DFT results

Calculations on Rb2CaMgSb2 (space group P-4m2) (-0.5% uniaxial strain along [001]) with DFT-HSE06 yield a calculated smallest valence-to-conduction band gap at the same k-point of 1.825 eV, an energy relative to the unstrained structure of 0.083 meV atom⁻¹ and a uniaxial tensile stress (negative in compression) of -0.125 GPa.